Calculated properties

crystal, case, theory, remark, result
the reaction MoO2Cl2* + B* → MoO2Cl* + BCl* on Mo(110), -, harmonic transition-state theory on optB88-vdW//rev-vdW-DF2, the same calculation in rev-vdW-DF2 missed its lab check on barriers, "log10(kf/s⁻¹) at 200 °C, per site at unit coverages 2.9; log10(kf/s⁻¹) at 300 °C, per site at unit coverages 4.7; log10(kf/s⁻¹) at 400 °C, per site at unit coverages 5.9; log10 of the backward rate constant in site⁻¹ s⁻¹ at 300 °C and unit coverages 6.2"
solid Hf(C8H14NO2)2(OiPr)2 (C8H14NO2 has SMILES CCN(CC)C(=O)C=C(C)[O-]), "molecular crystal, space group P21/c, 4 formula units per primitive cell, hypothetical packing copied from the Zr analogue", PBE0-D4//rev-vdW-DF2, the same calculation in rev-vdW-DF2 missed its lab check on differences between like compounds, "E_sub (no ZPE or thermal corrections) 149.3 kJ/mol; molar enthalpy of sublimation at T = 298 K, taken as the electronic sublimation energy minus 2RT 144.3 kJ/mol; D4 dispersion contribution to the static sublimation energy 155.7 kJ/mol"
amorphous TiO2 with 4.1 OH per nm², "reaction C6H6N* + H2O → aniline + OH* at a full inhibitor layer of aniline (bound by aniline + OH* → C6H6N* + H2O; 2.7 per nm²), 1.46 nm² cell, gas at 10 Pa", transition-state theory on optB88-vdW//r2SCAN+rVV10, r2SCAN+rVV10 missed its lab check on layers' densities and losses; one patch of a glass that a learned potential made, "Ea,des of the gaseous product at 250 °C (Arrhenius) 0.86 eV; base-10 logarithm of the product desorption rate constant in s⁻¹ at 250 °C 9.8"
H loss from CHC* to give C2* and H* on the Si-terminated (210) facet of TiSi (axis convention b < c < a), -, harmonic transition-state theory on r2SCAN+rVV10//rev-vdW-DF2, the same calculation in rev-vdW-DF2 missed its lab check on barriers, "200 °C forward rate constant, log10(k/s⁻¹) 1.7; 300 °C forward rate constant, log10(k/s⁻¹) 3.7; 400 °C forward rate constant, log10(k/s⁻¹) 5.1; log10 of the backward rate constant in site⁻¹ s⁻¹ at 300 °C and unit coverages 7.1"
Si(111)-H surface, "neutral As atom on Si's site, 1.15 nm² surface cell", rev-vdW-DF2//r2SCAN+rVV10, r2SCAN+rVV10 missed its lab check, "segregation energy from the eighth atomic layer to the top atomic layer (negative if favourable) 0.37 eV; segregation energy from the eighth atomic layer to the second atomic layer (negative if favourable) 0.06 eV; segregation energy from the eighth atomic layer to the third atomic layer (negative if favourable) 0.06 eV; segregation energy from the eighth atomic layer to the fourth atomic layer (negative if favourable) 0.02 eV; segregation energy from the eighth atomic layer to the top atomic layer, with that site's H gone to the gas as ½ H2 (negative if favourable) -0.73 eV"
polar Pca2₁ orthorhombic ZrO2, "biaxial strain -3% in the (001) film plane, domain-wall-free switching through Pbcm with oxygen anions penetrating the cation planes", GGA-PBEsol, not checked against measurements, energy barrier for polarization reversal 120.6 meV per formula unit; spontaneous polarization Ps (half the switched charge along c) 63.8 μC cm⁻²
bare TiN(100), "reaction Ru(EtCp)(dmpd) → Ru(EtCp)* + dmpd* (Ru(EtCp)(dmpd) = (2,4-dimethylpentadienyl)(ethylcyclopentadienyl)ruthenium) at a full inhibitor layer of butanethiol (bound by BuSH → C4H9S* + ½ H2; 5.6 per nm²), 1.78 nm² cell, gas at 10 Pa", transition-state theory on rev-vdW-DF2//r2SCAN+rVV10, "not checked against measurements; a surface atom is drawn up, over an unknown barrier; from a constrained structure, not a true saddle; its electronic state is in doubt; the inhibitors move aside, over an unknown barrier; the reference layer relaxed to a lower form; the top may be a constrained point on the way into the layer; with estimated vibrations", "log10 k_fwd (k_fwd in s⁻¹, adsorbed reactant) at 250 °C -67.5"
amorphous Si3N4 with 4.3×10¹⁴ cm⁻² NH2 and 4.3×10¹⁴ cm⁻² NH, "reaction N-H* + WF6 → N-WF5* + HF at a full inhibitor layer of acetylacetone (enol) (bound by Hacac + NH2* → C5H7O2* + NH3; 3.4 per nm²), cell footprint 1.16 nm², gas pressure set to 10 Pa", transition-state theory on optB88-vdW//r2SCAN+rVV10, "not checked against measurements; a structure isn't fully relaxed; from a constrained structure, not a true saddle; its edge-sharing tetrahedra may be unusually reactive; one patch of a glass that a learned potential made; the slab has a lower form; with estimated vibrations", "log10 k_fwd (k_fwd in s⁻¹, adsorbed reactant) at 400 °C -15.1"
gas-phase reaction Al(dmap)Cl2 → Al(CH3)Cl2 + CH3N(CH3)CH2CHO, dmap: 1-dimethylamino-2-propoxide, ωB97M(2)//PBE0-D3(BJ), the same calculation in ωB97M-V missed its lab check on main-group barriers; the saddle lies below the separated products, activation enthalpy at 298 K (one step) 291.5 kJ/mol
gas-phase dissociative electron attachment e⁻ + ZrCl3(NEtMe) → ZrCl3 + NEtMe⁻, -, B2GP-PLYP-D3(BJ)//ωB97X-D3(BJ), not checked against measurements, 0 K thermochemical limit for the reaction 3.46 eV
reaction Rh(CH2CHCH2)3(g) + Al(C2H5)3(g) → RhAl(s) + 5/2 CH3CHCH2(g) + 15/4 C2H4(g), -, RPBE//rev-vdW-DF2, "this method missed its lab check, putting depositions too far uphill", reaction energy from total electronic energies -1.90 eV; Gibbs free energy change at 200 °C for gaseous reactants and products each at 1 bar -5.23 eV; Gibbs free energy change at 300 °C for gaseous reactants and products each at 1 bar -5.88 eV; Gibbs free energy change at 400 °C for gaseous reactants and products each at 1 bar -6.51 eV
amorphous InGaZnO4 of low density (5.53 g/cm³), "In atom (neighbours O at 2.06, 2.06, 2.11, 2.13 and 2.23 Å; H at 2.11 Å; nearest metal Zn at 3.11 Å; 2.11 Å from the defect) at interstitial H (charge 0; as H on metal; nearest metals In at 2.1 Å, In at 2.7 Å, In at 2.8 Å, Zn at 3.0 Å and In at 3.4 Å)", r²SCAN, a learned potential made the glass; this method's Ga and In couplings were 30 to 70% too small in two measured radicals; the isotropic part lacks core polarization; this form is never the stable one in HSE06, ¹¹⁵In hyperfine tensor average (Axx + Ayy + Azz)/3 -259 MHz; weakest principal hyperfine coupling to the indium-115 nucleus -237 MHz; principal value of A(¹¹⁵In) with the second-largest magnitude -268 MHz; largest-magnitude eigenvalue of the In-115 hyperfine matrix -271 MHz